clean Mo(110), surface Mo atom (bonded to 10 Mo, and to N and Si of the adsorbate; 0.2 Å above the adsorbate-free surface's top heavy atom; one of 2 alike) beside reacted SiH2(NHtBu)2 (split into C8H21N2Si (on Mo) and H (on Mo)), coverage 0.65 per nm²
functional: RPBE ΔSCF on r2SCAN+rVV10 geometries
remark: its lab check passed, but had no case like this; other products may be lower
Mo 3d5/2 binding energy (referenced to the Fermi level, calibrated to one measured line): 227.82 eV
Mo 3d5/2 CLS relative to the substrate component: -0.08 eV